Calculated properties

Pm-3m SrHg(100) on Fm-3m TiN(100)
functional: r2SCAN+rVV10
work of separation: 0.969 J m⁻²
shortest nearest-neighbor distance across the interface: 2.48 Å
junction contact potential: 1.10 eV

HgI2/PdSe2 heterobilayer
functional: r2SCAN+rVV10 with HSE06 band edges
band offset CBM(HgI2) − CBM(PdSe2): -0.191 eV

MgZn2S3 in Cmc21
functional: r2SCAN+rVV10
shear modulus of elasticity: 28 GPa
E-modulus: 75 GPa

tetragonal MgSiAs2(110) covered by monoclinic Ni3Sn4(100)
functional: r2SCAN+rVV10
remark: this method failed a lab check: work of separation
work of separation: 1.84 J m⁻²

orthorhombic BaSiO3(001) covered by tetragonal Sn(100)
functional: r2SCAN+rVV10 with HSE06 band edges
remark: this method failed a lab check: a barrier's change between two metals on one substrate
Schottky barrier to the conduction band: 2.09 eV
Schottky barrier to the valence band: 4.37 eV

KTaO3/PbZrO3, (001) orientation, at the in-plane lattice constant of NdScO3
functional: a dielectric-dependent hybrid + SOC
band offset VBM(KTaO3) − VBM(PbZrO3): -0.948 eV
computed band gap of KTaO3: 3.72 eV
computed band gap of PbZrO3: 3.32 eV

Nb3Al gate on a-ZrO2
functional: r2SCAN with HSE06 band edges
remark: a learned potential made the glass; doubtful
Schottky barrier to the valence band: 4.14 eV

monoclinic Ga2Se3(010) covered by tetragonal IrO2(100)
functional: r2SCAN+rVV10
shortest nearest-neighbor distance across the interface: 1.84 Å
potential step due to the interface dipole: 1.03 eV

Hf3CoSi3 in C2/m
functional: DFT-r2SCAN
volume per atom: 15.8 Å³ per atom

ZrCoZn in Cmcm
functional: DFT-r2SCAN
bulk elastic modulus: 132 GPa

Al(111)/SrF2(110) (fluorite structure) interface
functional: r2SCAN+rVV10 with HSE06 band edges
Schottky barrier to the conduction band: 2.76 eV

cubic GeTe(111) covered by hexagonal Li3As(0001)
functional: r2SCAN+rVV10
work of separation: 0.713 J m⁻²
shortest nearest-neighbor distance across the interface: 2.51 Å
potential step due to the interface dipole: -1.70 eV

cubic PtP2(100) covered by cubic Au(100)
functional: r2SCAN+rVV10 with HSE06 band edges
remark: this method failed a lab check: a barrier's change between two metals on one substrate
Schottky barrier to the conduction band: 1.05 eV
Schottky barrier to the valence band: 0.709 eV

C2/c Li3TaO4(001) on I-42m Cu2CdSiTe4(001)
functional: r2SCAN+rVV10
work of separation: 0.585 J m⁻²
shortest nearest-neighbor distance across the interface: 1.95 Å
potential step due to the interface dipole: -0.418 eV

P63/mmc WSe2(0001) on P4/nmm PrOCl(001)
functional: r2SCAN+rVV10
work of separation: 0.247 J m⁻²
shortest nearest-neighbor distance across the interface: 3.56 Å
potential step due to the interface dipole: -0.000788 eV

OsRe gate on a-HfO2
functional: DFT-r2SCAN
remark: a learned potential made the glass; this method failed a lab check: effective work function on HfO₂
effective gate work function φ_m,eff: 4.23 eV